First-principles data

## aqueous [BaBr(H2O)7]⁺, distorted dodecahedral, singlet
B3LYP-D4/C-PCM with no outer waters results
Ba-Br distance: 3.528 angstrom
shortest Ba–O(aqua) bond length: 2.775 angstrom
maximum Ba–O(water) bond length: 2.835 angstrom